r2SCAN+rVV10 run on Co2Sb2Se5 (No. 31) finished: magnetic moment per atom = 0.00 μ_B/atom
r2SCAN+rVV10 run on ZnBe2S3 (P21) finished: magnetic moment per atom = 0.00 μ_B/atom
r2SCAN run on MgLiH3 (No. 161) finished: magnetic moment per atom = 0.00 μ_B/atom
r2SCAN run on AlMoYC (No. 216) finished: magnetic moment per atom = 0.00 μ_B/atom
r2SCAN+rVV10 run on CuLaSiTe4 (No. 23) finished: magnetic moment per atom = 0.00 μ_B/atom
r2SCAN+rVV10 run on GeSi2P4 (I-42m) finished: magnetic moment per atom = 0.00 μ_B/atom
r2SCAN run on CrFe3O8 (No. 65) (remark: the magnetic order is undecided) finished: magnetic moment per atom = 0.17 μ_B/atom
r2SCAN run on NaTi2Ge2NOF18 (P1) finished: magnetic moment per atom = 0.00 μ_B/atom